DFT results

| Compound | Case | Method | Remark | Result |
|---|---|---|---|---|
| CH3 adsorbate on a clean TiN(100) substrate | coverage 0.86 × 10¹⁴ cm⁻², molecular state | rev-vdW-DF2 | - | shortest bond from adsorbate C to surface Ti 2.18 angstrom |
| Pt(MeCp)Me3 adsorbed on bare C54-TiSi2(001) | coverage 0.64 × 10¹⁴ cm⁻², molecular state | rev-vdW-DF2 | partly dissociated, with a bond stretched by over 18%; the thin slab distorts; the surface is metastable, as it has a lower form; at best metastable, as a reacted form is lower in r2SCAN+rVV10 | shortest bond from adsorbate C to surface Ti 2.23 angstrom |
| CH2CH adsorbed on an aluminum-terminated γ-TiAl(110) slab | - | rev-vdW-DF2 | - | shortest C–Ti bond length between adsorbate and surface 2.17 angstrom; shortest C–Al bond length between adsorbate and surface 2.07 angstrom; shortest H–Ti bond length between adsorbate and surface 1.88 angstrom; longest carbon-hydrogen bond length in the adsorbate 1.16 angstrom; intra-adsorbate C–C bond length 1.49 angstrom |